Calculated properties

According to DFT-r2SCAN, Al2AsSb [P3m1] has an electron effective mass of 0.17 electron masses.
At the AM05 level, Zn2SSe [P3m1] shows an electron effective mass of 0.14 electron masses.
At the LDA+U level, O4SiTi [P63mc] shows an electron effective mass of 3.07 electron masses.
At the DFT-r2SCAN level, wurtzite AsGa [P63mc] (uniaxial strain ε = -2.25% along [11-20]) shows an electron effective mass of 0.06 electron masses. In the lab, unstrained AsGa (F-43m) shows an electron mass of 0.067 m_e (bulk).
According to revPBE, BaPbHf2O6 [P4/mmm] (at 5 GPa) has an electron effective mass of 0.84 electron masses.
According to DFT-PBEsol, Ga5P2As2Sb [I-4m2] has an electron effective mass of 0.05 electron masses.
At the DFT-PBEsol level, SnGeSiO6 [P2] shows an electron effective mass of 0.49 electron masses.
According to DFT-PBEsol, Al2MnTe4 [I-42m] (shear strain of +3.6% between the [001] and [100] directions) has an electron effective mass of 0.71 electron masses.
According to DFT-PBEsol, BInN2 [P3m1] (same cell size and shape as GaBN2) has an electron effective mass of 0.31 electron masses.
At the DFT (LDA) level, LaLiO6Sn2 [Pmm2] shows an electron effective mass of 0.24 electron masses.
According to optB88-vdW+U, SnZnO2 [P4mm] (at 4.5 GPa) has an electron effective mass of 0.42 electron masses.
At the DFT (LDA) level, 4H-SiC [P63mc] (+1% biaxial strain in the (0001) plane) (remark: doubtful: the result may have an error that comes from the set-up or the analysis) shows an electron effective mass of 0.34 electron masses. Measurements on unstrained SiC (4H, P63mc) find an electron mass of 0.36 m_e (conductivity).
At the DFT-PBE level, CsAlSeTe [Fmmm] (+3% uniaxial strain along [010], other dimensions held) (remark: doubtful) shows an electron effective mass of 0.47 electron masses.
According to r²SCAN+D3(BJ), InB3N3P [Pmm2] (remark: doubtful) has an electron effective mass of 0.59 electron masses.
At the DFT-PBEsol level, Al2BN3 [P3m1] (remark: doubtful) shows an electron effective mass of 0.67 electron masses.
According to PBE+D3(BJ), AsBGaN [P-6m2] has an electron effective mass of 0.29 electron masses.
According to DFT-PBE, gamma-AlLiO2 has an electron effective mass of 0.47 electron masses.
According to mBJ, Mg2O6SiTi [R3] (+1.6% biaxial (10-10) strain at constant perpendicular cell length) (remark: doubtful) has an electron effective mass of 3.57 electron masses.
According to DFT-r2SCAN, MgCdGa2Al2O8 [Imm2] (-1% uniaxial strain along [100]) has an electron effective mass of 0.31 electron masses.
According to DFT-PBE, tetragonal O3PbTi (pressurized to 4 GPa) (remark: doubtful) has an electron effective mass of 0.81 electron masses.
According to DFT-PBEsol, AlCdS7Y3 [P63] (ε_biax = +0.75% in the (0001) plane) has an electron effective mass of 0.55 electron masses.
According to DFT-PBEsol, YSc2InN4 [R-3m] (-1% biaxial strain in the (10-10) plane) (remark: doubtful) has an electron effective mass of 0.37 electron masses.
At the DFT-PBE level, pyrochlore Ge2In2O7 (ε_biax = +1% in the (110) plane) shows an electron effective mass of 0.16 electron masses.
According to DFT-PBE, S7SeSn4 [R3m] has an electron effective mass of 0.43 electron masses.
At the r²SCAN+rVV10 level, orthorhombic GeSe (uniaxial strain ε = +1.5% along [001]) shows an electron effective mass of 0.25 electron masses.
At the DFT (LDA) level, In3O6Sc [R-3] (R-3 ordering, 50% unlike pairs) shows an electron effective mass of 0.24 electron masses.
According to DFT-r2SCAN, HfO4Si [Pmma] has an electron effective mass of 0.74 electron masses.
According to PBE+D4, Li2CS3 [C2/m] has an electron effective mass of 0.83 electron masses.
According to DFT-PBEsol, GeIn2O7Si [Cm] (uniaxial strain ε = +1.5% along [100]) has an electron effective mass of 0.29 electron masses.
At the LAK level, BaHfO6SrZr [F-43m] shows an electron effective mass of 0.53 electron masses.
According to DFT-r2SCAN, HfO4Ti [R-3m] has an electron effective mass of 1.14 electron masses.
According to GFN1-xTB (tight binding), Ge3Si [R3m] (remark: doubtful: the gap is so narrow that the bands may be inverted) has an electron effective mass of 0.25 electron masses.